Simulation summary

Formula  Space group  System  expt.  Method  Remark  Result
AlZn₃Sc₂  P6₃/mmc  -  -  LDA  -  density of states within about 0.4 eV of the Fermi energy 0.800 states/eV per atom
InSc  P4/mmm  -  -  WC  -  density of states within about 0.4 eV of the Fermi energy 0.886 states/eV per atom
Ga₃NiPt₄La₂  P4̄m2  neutral Ga-site vacancy (5-fold site), calculated in a cell of 30 atoms  -  optPBE-vdW  -  density of states within about 0.4 eV of the Fermi energy 0.640 states/eV per atom
AlWTa₂C₂  P3m1  -  -  r2SCAN  -  density of states within about 0.4 eV of the Fermi energy 0.393 states/eV per atom
NbTa₂C₃  P3̄m1  neutral Nb-site vacancy, calculated in a cell of 48 atoms  -  HSE06  -  density of states within about 0.4 eV of the Fermi energy 0.252 states/eV per atom
Ag₆PtNi₃Y₆  P6̄  -  -  r2SCAN  -  density of states within about 0.4 eV of the Fermi energy 0.588 states/eV per atom; energy relative to the composition-weighted average of Y₃Pt₂Ag₃ and Y₃Ni₂Ag₃ in their P6̄2m forms 2.669 meV per atom
ZnNb₄C₂P  P6̄m2  -  -  r2SCAN+D3(BJ)-ATM  -  density of states within about 0.4 eV of the Fermi energy 0.314 states/eV per atom
Mo₁₀B₄AsP  I422  -  -  SOGGA11  -  density of states within about 0.4 eV of the Fermi energy 0.691 states/eV per atom
Rh2Cu5  P-1  -  -  HSE06  -  density of states within about 0.4 eV of the Fermi energy 0.511 states/eV per atom
Cu₃Ba₄O₆Se  Im3̄m  neutral Se antisite on the Cu site, calculated in a cell of 28 atoms  -  HISS+SOC  -  density of states within about 0.4 eV of the Fermi energy 0.107 states/eV per atom
PdFe₂Nb  P4/mmm  neutral Nb antisite on the Fe site, calculated in a cell of 32 atoms  -  PBEsol  -  density of states within about 0.4 eV of the Fermi energy 0.937 states/eV per atom; DOS spin polarization near EF -38.55 %; total magnetization of the cell 18.36 μ_B; largest on-site spin moment 1.753 μ_B
Bi₅Fe₂O₁₂  P1̄  S incorporated on the O sublattice (site 3 of 4), 1/24 substitution  -  r2SCAN+rVV10  not the ground state  density of states within about 0.4 eV of the Fermi energy 0.146 states/eV per atom; DOS spin polarization near EF -13.74 %; total magnetization of the cell 11.98 μ_B; largest on-site spin moment 3.145 μ_B
Ga₂NAs  R3m  neutral As-site vacancy, calculated in a cell of 28 atoms  -  PBEsol  doubtful  density of states within about 0.4 eV of the Fermi energy 0.110 states/eV per atom
RuCo₃Ta₂  R3̄m  -  -  r2SCAN  -  density of states within about 0.4 eV of the Fermi energy 0.988 states/eV per atom; DOS spin polarization near EF -12.73 %; largest on-site spin moment 1.505 μ_B
Ti2PtAl3  Cmmm  -  -  r2SCAN+SOC  -  density of states within about 0.4 eV of the Fermi energy 0.581 states/eV per atom
Cu₇PdPt₄  P3̄m1  Cd incorporated on the Cu sublattice (site 1 of 4), 14.3% Cd substitution  -  LDA  -  density of states within about 0.4 eV of the Fermi energy 0.447 states/eV per atom
Hf₄N₅  I4/m  -  -  BEEF-vdW  -  density of states within about 0.4 eV of the Fermi energy 0.189 states/eV per atom
GaRuZrSc  P4mm  Ti incorporated on the Sc sublattice, 1/8 substitution  -  vdW-DF-cx  -  density of states within about 0.4 eV of the Fermi energy 0.475 states/eV per atom
Pd₃Se₈  R3̄  Cu incorporated on the Pd sublattice, 1/9 substitution  -  PBEsol  doubtful: this method may have relaxed the cell to another structure than the given one  density of states within about 0.4 eV of the Fermi energy 0.501 states/eV per atom
Rh₂LaP₂  I4/mmm  neutral P antisite on the Rh site (4-fold site), calculated in a cell of 30 atoms  -  PBEsol  -  density of states within about 0.4 eV of the Fermi energy 0.373 states/eV per atom
4H(b)-TaSe₂  -  vanadium incorporated on the Ta sublattice (site 2 of 2), 25% V substitution  -  optB86b-vdW  -  density of states within about 0.4 eV of the Fermi energy 0.522 states/eV per atom; largest on-site spin moment 0.789 μ_B
GeS  Amm2  Sn incorporated on the Ge sublattice (4-fold site), 1/12 substitution  -  HISS  -  density of states within about 0.4 eV of the Fermi energy 0.029 states/eV per atom
ZnRu₂La₅  Fmmm  neutral Ru-site vacancy, calculated in a cell of 32 atoms  -  HSE06  -  density of states within about 0.4 eV of the Fermi energy 0.851 states/eV per atom
L10 FeNi  -  -  Fe0.5Ni0.5 (alloy, Fm-3m): ordered moment = 2.54 μB (single crystal, for Fe, 300 K, disordered, neutron scattering)  r2SCAN  -  density of states within about 0.4 eV of the Fermi energy 0.573 states/eV per atom; DOS spin polarization near EF -56.56 %; largest on-site spin moment 2.859 μ_B
Ga₂MgCa  P4/mmm  -  -  HSE06  -  density of states within about 0.4 eV of the Fermi energy 0.280 states/eV per atom
WTaSSe₃  Cm  Sb incorporated on the Se sublattice (site 1 of 6), 1/12 substitution  -  rVV10  -  density of states within about 0.4 eV of the Fermi energy 0.348 states/eV per atom
primitive tetragonal Rh₄YB₄  -  -  -  r2SCAN  -  density of states within about 0.4 eV of the Fermi energy 0.394 states/eV per atom
CaAg8Zn4  C2/m  neutral Ca interstitial, 26-atom cell  -  optPBE-vdW  -  density of states within about 0.4 eV of the Fermi energy 0.330 states/eV per atom
Pt₃Te₈  R3̄  neutral Pt-site vacancy, calculated in a cell of 33 atoms  -  HSE06  -  density of states within about 0.4 eV of the Fermi energy 0.384 states/eV per atom
Ti2MoGa2  P4/mbm  Ge substituting for Ga, 1 in 12  -  PBEsol  -  density of states within about 0.4 eV of the Fermi energy 0.645 states/eV per atom
FeNi3B2  C2  Zn substituting for Ni (next to 4 B, 4 Fe and 7 Ni), 5.56% Zn  -  HSE12  -  density of states within about 0.4 eV of the Fermi energy 0.204 states/eV per atom; DOS spin polarization near EF -10.40 %; total magnetization of the cell 18.88 μ_B; largest on-site spin moment 3.053 μ_B
NbHfPbBaO₆  F4̄3m  -  -  HSE06  -  density of states within about 0.4 eV of the Fermi energy 0.268 states/eV per atom